Formula, System, Method, Remark, Segregation energy from a substitutional site in bulk NiAl (negative if bound) (most stable site) [eV]
"NiAl (CsCl prototype), Σ5 (210)[001] symmetric tilt GB, P on Ni site", 1 solute atom per 0.73 nm², RPBE, not checked against measurements, -1.26